First-principles data

crystal & symmetry & method & remark & formation energy [eV/atom] \\
\hline
NbPt2Al & P4/mmm & HSE06 & - & -0.97 \\
HfTiZr₂S₆Se₂ & Cm, #8 & optB88-vdW & doubtful: it includes the strain energy of another functional's geometry & -1.62 \\
In5GaAsP3Sb2 & P1 & MACE-MPA-0+D3(BJ) (machine-learned potential) & - & -0.13 \\
Sc3Zn2Ge & P-3m1 & r2SCAN & - & -0.57 \\